DFT results

Calculations on the reaction PH3(g) → PH2* + H* (dissociative adsorption) at the two atoms of one dimer (bare As and bare As) on GaAs (001) (clean, c(4x4) beta reconstruction) (middle dimer in its block, cell area 1.28 nm²) with HSE06-D3(BJ)//r2SCAN+rVV10 (remark: not checked against measurements; other bonds change too) yield an energy of reaction, from isolated reactants to product of 0.97 eV.

With r2SCAN, we obtain for the Σ15 (5-12)[11-2] symmetric tilt grain boundary in fcc Rh a radius of the largest interstitial hole, to the nearest nucleus of 2.28 angstrom.

With r2SCAN, we obtain for an In atom (bonded to 6 O; 3.52 Å from the defect) at an O vacancy holding two H (charge 0; as two H on metals; the missing O was bonded to 2 Ga and 1 Zn; nearest metals Ga at 1.9 Å, Zn at 2.1 Å, Ga at 2.5 Å, Ga at 3.1 Å and Zn at 3.4 Å) in amorphous-phase InGaZnO4 (remark: not checked against measurements; a learned potential made the glass; with the core hole its sign may differ) a ΔEB(In 1s, initial state) with respect to the pristine-film In average of -0.26 eV and a ΔEB(In 1s, initial state) with respect to the same site in the defect-free cell of -0.08 eV.

With HSE06, we obtain for As migration by the interstitial mechanism in bixbyite In2O3 (Ia-3) (path: the lowest for long-range travel, charge +3) (remark: not checked against measurements) an E_mig of 1.63 eV.

Calculations on a Ga atom (bonded to 4 O; 3.38 Å from the defect) at interstitial H (charge +1; as a hydroxyl; nearest metals In at 2.4 Å, In at 2.8 Å, Zn at 2.8 Å, In at 2.8 Å and In at 2.9 Å) in amorphous multicomponent oxide with In, Ga and Zn cations in a mole ratio of 3:1:1 with r2SCAN (remark: such values missed their lab check; a learned potential made the glass) yield a nuclear quadrupole coupling constant C_Q of ⁷¹Ga of 23.1 MHz and an EFG tensor asymmetry of 0.38.

Calculations on a slab model of the monoclinic Hf0.5Zr0.5O2 (-111) surface (P21/c, free-standing, 5 cation layers) (alternating planes of hafnium and zirconium, uptake of 3 HCl per 44 Å² cell on each face) with one-shot HSE06 on r2SCAN+rVV10 orbitals and geometries (remark: this method missed its lab check; sensitive to the arrangement of H; the k-mesh can miss a band edge) yield an E_vac − E_VBM(bulk) averaged over both surfaces of 9.47 eV.

With optB88-vdW//rev-vdW-DF2, we obtain for the reaction Al(N(CH3)2)3* + TiI4* → Al(N(CH3)2)3I* + TiI3* on Al-terminated γ-TiAl(110) (remark: this method puts whole depositions too far uphill; an adsorbed state has a lower form, perhaps behind a barrier) a reaction energy at infinite separation of the adsorbed species of -1.25 eV.

With r2SCAN, we obtain for Ga2O3 (C2/m) (β-gallia-type structure, axes b < c < a, β = 104°, in tension along [10-1], other stresses relaxed) (remark: past the first instability in r2SCAN) a minimum eigenvalue of the acoustic tensor at 10% tensile strain of -2.5 GPa.